transition-state theory on r2SCAN+rVV10 run on clean Ru(0001) surface, reaction [C2H3N3]* + Ru(tmm)(CO)3 → [C2H3N3]Ru(tmm)(CO)2* + CO (Ru(tmm)(CO)3 = tricarbonyl(trimethylenemethane)ruthenium) at a full inhibitor layer of 1,2,4-triazole (bound by triazole → C2H3N3*; 3.8 per nm²), less one molecule per cell,, 10 Pa gas pressure, 1.57 nm² cell (remark: not checked against measurements; from a constrained structure, not a true saddle; the rate leaves out the wait in a deeper state, so may be far too fast; the top may be a constrained point on the way into the layer; with estimated vibrations) finished: base-10 logarithm of the Arrhenius A factor for reaction from the adsorbed precursor state in s⁻¹ at 250 °C = 12.8, lg(k/s⁻¹) for the reaction starting from the adsorbed state, 250 °C = 12.1
transition-state theory on r2SCAN+rVV10 run on amorphous SiO2 with 4.1 OH per nm², reaction O-H* + Hf(MeCp)2Me(OMe) → O-Hf(MeCp)2(OMe)* + CH4 (Hf(MeCp)2Me(OMe) = methoxo(methyl)bis(methylcyclopentadienyl)hafnium) at a full inhibitor layer of butylphosphonic acid (bound by BuPO3H2 + OH* → PC4H10O3* + H2O; 3.4 per nm²), 1.45 nm² cell, gas at 10 Pa (remark: not checked against measurements; from a constrained structure, not a true saddle; one patch of a glass that a learned potential made; the slab has a lower form; with estimated vibrations) finished: base-10 logarithm of the Arrhenius A factor for reaction from the adsorbed precursor state in s⁻¹ at 250 °C = 11.2, lg(k/s⁻¹) for the reaction starting from the adsorbed state, 250 °C = -32.4